Relaxed structures from a DFT study of these cases:
- the reaction Ba* + F* + HCl(g) → BaCl* + HF(g) at a top Ba atom (originally bonded to 7 F) on BaF2(111)
- the reaction BaCl* + F* → Ba vacancy + BaFCl(g) at a top Ba atom (originally bonded to 7 F) on BaF2(111)
- the reaction Ba* + 2 F* → Ba vacancy + BaF2(g) at a top Ba atom (originally bonded to 7 F) on BaF2(111)
- the reaction Ba* + 2 F* + HCl(g) → Ba vacancy + BaFCl(g) + HF(g) at a top Ba atom (originally bonded to 7 F) on BaF2(111)
- the etch reaction BaF2(s) + HCl(g) → BaFCl(g) + HF(g) of bulk BaF2 (Fm-3m)
- the reaction Ba* + F* + SiCl4(g) → BaCl* + SiFCl3(g) at a top Ba atom (originally bonded to 7 F) on BaF2(111)
- the reaction Ba* + 2 F* + SiCl4(g) → Ba vacancy + BaFCl(g) + SiFCl3(g) at a top Ba atom (originally bonded to 7 F) on BaF2(111)
- a top Ba atom (originally bonded to 7 F) carrying 1 Cl (the surface has 1 F fewer) on BaF2(111)

They can include metastable forms and reference structures, such as a clean host or a free molecule. Learned potentials proposed many of the starting structures, and made any amorphous part.

A slab (27 Ba, 1 Cl and 53 F atoms), relaxed in r2SCAN+rVV10 with the first 18 atoms held:
81
Lattice="13.0726 0 0 6.5363 11.3212 0 0 0 27.5" pbc="T T F"
F 0 -0.001 6
F 4.357 -0.001 6
F 8.715 -0.001 6
F 2.179 3.773 6
F 6.536 3.773 6.001
F 10.894 3.773 6.001
F 4.357 7.547 6.001
F 8.715 7.547 6.001
F 13.072 7.547 6
Ba 4.357 2.515 6.801
Ba 8.715 2.515 6.802
Ba 13.072 2.515 6.801
Ba 6.536 6.289 6.801
Ba 10.893 6.289 6.801
Ba 15.251 6.289 6.801
Ba 8.715 10.063 6.801
Ba 13.072 10.063 6.801
Ba 17.43 10.063 6.801
F 2.179 1.258 7.699
F 6.536 1.256 7.701
F 10.893 1.255 7.714
F 4.356 5.031 7.7
F 8.716 5.031 7.708
F 13.072 5.032 7.709
F 6.535 8.805 7.714
F 10.894 8.806 7.706
F 15.252 8.805 7.714
F 4.358 2.516 9.428
F 8.717 2.514 9.435
F 13.07 2.516 9.437
F 6.537 6.292 9.438
F 10.894 6.288 9.439
F 15.249 6.292 9.436
F 8.713 10.061 9.436
F 13.074 10.06 9.436
F 17.429 10.063 9.444
Ba 2.182 1.26 10.333
Ba 6.536 1.259 10.333
Ba 4.357 5.031 10.335
Ba 10.896 1.25 10.36
Ba 8.716 5.031 10.35
Ba 13.07 5.031 10.35
Ba 6.531 8.808 10.361
Ba 10.892 8.803 10.351
Ba 15.253 8.808 10.359
F 2.18 3.774 11.247
F 6.536 3.774 11.248
F 10.893 11.32 11.247
F 0.012 0.007 11.258
F 8.701 0.007 11.261
F 10.893 3.757 11.27
F 4.356 7.531 11.26
F 8.703 7.554 11.269
F 13.083 7.552 11.269
F 10.895 1.189 13.018
F 2.198 1.271 12.973
F 6.515 1.269 12.974
F 4.357 5.008 12.974
F 8.718 5.034 12.982
F 13.067 5.032 12.983
F 6.478 8.838 13.017
F 10.895 8.797 12.982
F 15.308 8.838 13.018
Ba 0.071 0.042 13.903
Ba 4.356 0.002 13.886
Ba 8.641 0.04 13.904
Ba 2.18 3.773 13.886
Ba 6.533 3.773 13.888
Ba 10.892 3.765 13.901
Ba 4.356 7.465 13.904
Ba 8.708 7.55 13.902
Ba 13.075 7.549 13.9
F 4.356 2.515 14.69
F 8.696 2.536 14.663
F 13.089 2.535 14.665
F 6.543 6.265 14.663
F 10.891 6.287 14.675
F 15.243 6.265 14.663
F 8.74 10.067 14.66
F 13.044 10.067 14.665
Cl 17.43 10.065 15.629

A molecule (1 Ba, 1 Cl and 1 F atoms), relaxed in r2SCAN+rVV10:
3
pbc="F F F"
Ba -0.129 0.731 -0.386
F 0.08 1.109 1.752
Cl 0.049 -1.839 -1.366
